r2SCAN+rVV10 gives orthorhombic SnWO4 a formation energy of -2.1 eV/atom. In the lab, SnWO4 (phase not stated) shows a formation enthalpy of -1163 kJ/mol (298 K).

HSE06 gives CuGaSiSe4 (I-4) a formation energy of -0.6 eV/atom.

r²SCAN predicts that LiIrSi2O6 (C2/c) has a formation energy of -2.3 eV/atom.

r²SCAN gives La4CuGaAs2F2 (P63/mmc) a formation energy of -2.1 eV/atom.

r²SCAN predicts that FePd (C2/m) has a formation energy of -0.1 eV/atom.

HSE06 gives BiAsO4 (I41/amd) a formation energy of -1.3 eV/atom. Experiment gives BiAsO4 (phase not stated) a formation enthalpy of -795.21 kJ/mol, or -1.3736 eV/atom (298.15 K).

r²SCAN predicts that La2Po3 (R-3m) has a formation energy of -1.5 eV/atom.

r²SCAN gives α-AgVO3 a formation energy of -1.8 eV/atom.

r2SCAN+U gives Na4Fe5Ge7O24 (P1) a formation energy of -1.9 eV/atom.

r²SCAN predicts that Mg2Ga2Al4O11 (C2/m) has a formation energy of -2.8 eV/atom.

r²SCAN gives NiFeHfTi2Mo17S39 (P1) a formation energy of -1.0 eV/atom.

r²SCAN gives Ba2TaMoO6 (Fm-3m) a formation energy of -3.0 eV/atom.